1. a-Al2O3 (7.2 OH/nm²), Cl atom (in Cl3Hf; bonded to Hf; Cl-Hf 2.36 Å) of the adsorbed product of the step O-H* + HfCl4 → O-HfCl3* + HCl, adsorption density 0.90 nm⁻²: HSE06 ΔSCF on r2SCAN+rVV10 geometries (remark: not checked against measurements; one small patch, and a learned potential made the glass; the surface is metastable, as it has a lower form; the product may have lower forms) Cl 2p3/2 core-level shift with respect to Hf-bound Cl in gaseous HfCl4 -2.84 eV
2. Mo(110), with half a layer of O in threefold hollows (2×1), Cl atom (bonded to Ti, and to Mo of the surface) of intact adsorbed TiCl4, coverage 0.89 per nm²: RPBE ΔSCF on r2SCAN+rVV10 geometries (remark: not checked against measurements; partly dissociated, with a bond stretched by over 18%; at best metastable, as a reacted form is lower) chemical shift of the chlorine 2p3/2 binding energy relative to chlorine bonded to titanium in TiCl4 vapour, corrected by adding the work function of the adsorbate-free surface -2.18 eV
3. α-cristobalite SiO2(101) with 4.9 F per nm², Cl atom (bonded to Al; one of 3 alike) of intact adsorbed AlCl3, coverage 0.61 per nm²: HSE06 ΔSCF on r2SCAN+rVV10 geometries (remark: not checked against measurements) Cl 2p3/2 core-level shift with respect to Al-bound Cl in gaseous AlCl3 -1.29 eV
4. OH/NH-terminated β-Si3N4(0001) with 6.0 OH nm⁻² and 6.0 NH nm⁻², Cl atom (in Cl3Hf; bonded to Hf; one of 3 alike) of the adsorbed product of the step O-H* + HfCl4 → O-HfCl3* + HCl, adsorption density 0.67 nm⁻²: HSE06 ΔSCF on r2SCAN+rVV10 geometries (remark: not checked against measurements; the surface is metastable, as it has a lower form; the product may have lower forms) Cl 2p3/2 core-level shift with respect to Hf-bound Cl in gaseous HfCl4 -0.66 eV
5. clean Ru(0001), Cl atom (in BCl2; bonded to B, and to Ru of the surface; one of 2 alike) of reacted BCl3 (split into BCl2 (on Ru) and Cl (on Ru)), adsorption density 0.99 nm⁻²: r2SCAN ΔSCF on r2SCAN+rVV10 geometries (remark: not checked against measurements; other products may be lower) chemical shift of the chlorine 2p3/2 binding energy relative to chlorine bonded to boron in BCl3 vapour, corrected by adding the work function of the adsorbate-free surface -2.71 eV, Cl 2p3/2 BE shift, initial-state part (adsorbate-free surface WF added, reference: Cl bonded to B in gas-phase BCl3) 0.51 eV, final-state term of ΔBE(Cl 2p3/2) vs. Cl bonded to B in gas-phase BCl3, after adding the work function Φ of the adsorbate-free surface -3.22 eV
6. (2×1)-reconstructed Si(100) surface with each dimer atom capped by one H, Cl atom (in Cl3In; bonded to In; one of 2 alike) of reacted InCl3 (inserted into a surface Si-Si bond), adsorption density 0.85 nm⁻²: r2SCAN ΔSCF on r2SCAN+rVV10 geometries (remark: not checked against measurements; other products may be lower) Cl 2p3/2 core-level shift with respect to In-bound Cl in gaseous InCl3 -3.21 eV, initial-state contribution to the Cl 2p3/2 core-level shift relative to Cl bonded to In in gas-phase InCl3 -1.68 eV, final-state component ΔE_final of the Cl 2p3/2 shift from Cl bonded to In in InCl3 gas -1.53 eV
7. clean Cu(111), Cl atom (bonded to 3 Cu of the surface) of reacted POCl3 (split into Cl2OP (on Cu) and Cl (on Cu)), adsorption density 1.14 nm⁻²: RPBE ΔSCF on r2SCAN+rVV10 geometries (remark: not checked against measurements; other products may be lower) chemical shift of the chlorine 2p3/2 binding energy relative to chlorine bonded to phosphorus in POCl3 vapour, corrected by adding the work function of the adsorbate-free surface -4.10 eV
8. clean Rh(111), Cl atom (in AlCl2; bonded to Al) of the adsorbed product of the step AlCl3 → AlCl2* + Cl*, adsorption density 1.01 nm⁻²: RPBE ΔSCF on r2SCAN+rVV10 geometries (remark: not checked against measurements; the product may have lower forms) chemical shift of the chlorine 2p3/2 binding energy relative to chlorine bonded to aluminum in AlCl3 vapour, corrected by adding the work function of the adsorbate-free surface -2.99 eV
9. bare RuAl(110), Cl atom (in Cl4Mo; bonded to Mo, and to Al and Ru of the surface) of reacted MoCl5 (split into Cl4Mo (on Al and Ru) and Cl (on Al and Ru)), coverage 1.00 per nm²: r2SCAN ΔSCF on r2SCAN+rVV10 geometries (remark: not checked against measurements; other products may be lower) chemical shift of the chlorine 2p3/2 binding energy relative to chlorine bonded to hydrogen in HCl vapour, corrected by adding the work function of the adsorbate-free surface -3.86 eV, Cl 2p3/2 BE shift, initial-state part (adsorbate-free surface WF added, reference: Cl bonded to H in gas-phase HCl) 0.39 eV, final-state term of ΔBE(Cl 2p3/2) vs. Cl bonded to H in gas-phase HCl, after adding the work function Φ of the adsorbate-free surface -4.25 eV
10. monoclinic HfO2(-111) hydroxylated to 2.3 bridged and 2.3 terminal OH groups/nm², Cl atom (in ClHHfO; bonded to Hf) of the adsorbed product of the step (O)2HfCl2* + H2O → (O)2HfCl(OH)* + HCl (earlier: HfCl4 binds at O-H and loses Cl as HCl, then the grafted group loses Cl as HCl to another O-H), adsorption density 0.76 nm⁻²: r2SCAN ΔSCF on r2SCAN+rVV10 geometries (remark: not checked against measurements; the product may have lower forms) Cl 2p3/2 core-level shift with respect to Hf-bound Cl in gaseous HfCl4 -1.81 eV, initial-state contribution to the Cl 2p3/2 core-level shift relative to Cl bonded to Hf in gas-phase HfCl4 -1.02 eV, final-state component ΔE_final of the Cl 2p3/2 shift from Cl bonded to Hf in HfCl4 gas -0.79 eV
11. Si0.5Ge0.5(100)-(2×1) slab whose dimer atoms each carry one H, Cl atom (in ClMoO2; bonded to Mo) of the adsorbed product of the step Si-H* + MoO2Cl2 → Si-MoO2Cl* + HCl, adsorption density 0.82 nm⁻²: HSE06 ΔSCF on r2SCAN+rVV10 geometries (remark: not checked against measurements; one random arrangement of the alloy; the product may have lower forms; less sure, as electrons probably drifted into a level that the hole pulls down) Cl 2p3/2 core-level shift with respect to Mo-bound Cl in gaseous MoO2Cl2 -2.75 eV
12. pristine (010) facet of Pnma NiSi (smallest lattice constant b), Cl atom (bonded to Si of the surface) of reacted SiMe2Cl2 (split into C2H6ClSi (on Ni and Si) and Cl (on Si)), adsorption density 0.89 nm⁻²: RPBE ΔSCF on r2SCAN+rVV10 geometries (remark: not checked against measurements; the thin slab distorts; the surface is metastable, as it has a lower form; other products may be lower) core-level Cl 2p3/2 binding-energy shift (relative to Cl bonded to Si in gaseous SiMe2Cl2, after adding the adsorbate-free surface's work function) -2.42 eV